Calculated properties

compound & space group & method & calculated band gap [eV] \\
\hline
BaAu2SiS3Se & P1 & DFT (r2SCAN) & 1.3 \\
In5N3As2 & R3m & hybrid DFT (HSE06) & 0.0 \\